{"formula": "NbTaN", "sg": "P3m1", "case": "-1% uniaxial deformation along [0001]", "xc": "DFT-PBEsol", "volume [Å³ per atom]": 13.3}
{"formula": "Hf3Si3N8", "sg": "P-6", "xc": "DFT-PBE", "remark": "without LO-TO splitting", "top optical phonon [cm⁻¹]": 942}